DFT results

## free-standing (112) slab of tetragonal (P42/nmc) Hf$_{0.5}$Zr$_{0.5}$O$_2$ with 8 cation layers, indexed with a = 3.6 Å, b = 3.6 Å, c = 5.2 Å, alternating Hf/Zr planes, -1.5% in-plane biaxial strain, unpassivated
r2SCAN+rVV10 results
remark: not checked against measurements; the k-mesh can miss a band edge
electron affinity E$_{vac}$ − E$_C$ (bulk E$_C$, avg. of both faces): 2.48 eV

## a free-standing (010) film of 6 cation layers cut from polar orthorhombic (Pca21) HfO2, polar axis c, with 2 NH3 taken up on each face per 26 Å² cell
HSE06 on r2SCAN+rVV10 geometries results
remark: not checked against measurements; sensitive to the arrangement of H; the k-mesh can miss a band edge
electron affinity E$_{vac}$ − E$_C$ (bulk E$_C$, avg. of both faces): -0.99 eV

## slab model of the monoclinic HfO$_2$ (-111) surface (P21/c, free-standing, 6 cation layers), no surface passivation, Be incorporated on Hf sites of the second cation layer from the top, 1 per 44 Å² cell along with 1 oxygen vacancy
r2SCAN+rVV10 results
remark: not checked against measurements; includes a move of the O vacancy to the surface; the k-mesh can miss a band edge
electron affinity of the surface near the dopants: 2.32 eV